Simulation summary

We ran r2SCAN on Hf₄ZrTi₃ in Pmm2, orthorhombic and found that its electrons per atom (filled shells, Hf 5d) is 3.0, its band centre from the Fermi level (filled shells, Hf 5d) is -1.65 eV, its electrons per atom (filled shells, Zr 4d) is 3.3, its band centre from the Fermi level (filled shells, Zr 4d) is -1.57 eV, its electrons per atom (filled shells, Ti 3d) is 2.9 and its band centre from the Fermi level (filled shells, Ti 3d) is -1.27 eV.

We ran r2SCAN+rVV10 on TlEuPS₄ in Pnma, orthorhombic and found that its electron density of states mass is 0.73 m_e, its effective density of conduction states at 300 K is 1.6e+19 per cm³, its distance to the next conduction band of its spin is 0.41 eV and its distance to the next valence band of its spin is 0.00 eV.

We ran r2SCAN on Y₂AuAl₆Si₄ in R3̄m, rhombohedral and found that its states at Fermi level with spin-orbit coupling is 0.22 per eV per atom.

We ran r2SCAN+rVV10 on BaPd₂SnBi in P2₁/m, monoclinic and found that its colour CIELAB (L*) is 78, its colour CIELAB (a*) is 2, its colour CIELAB (b*) is 17 and its colour CIELAB (C*) is 17.

We ran r2SCAN on Mg₄RhPt₃ in I4/mmm, tetragonal and found that its formation energy is -0.8 eV/atom.

When Y6TeS12 in R-3 is calculated with r2SCAN, the nearest neighbours (Te–S) is 2.55 Å and the nearest neighbours (Y–S) is 2.67 Å.

We ran r2SCAN + spin-orbit coupling on Ba₂BiCl in R3̄m, rhombohedral and found that its valence spin splitting is 0.00 meV, its valence spin splitting coefficient α is 0.00 eV Å, its conduction spin splitting is 0.00 meV and its conduction spin splitting coefficient α is 0.00 eV Å.

When Sc₂AgZn in Fm3̄m, cubic is calculated with r2SCAN, the reflectance (450 nm) is 43 %, the reflectance (550 nm) is 39 %, the reflectance (633 nm) is 44 % and the reflectance (650 nm) is 44 %.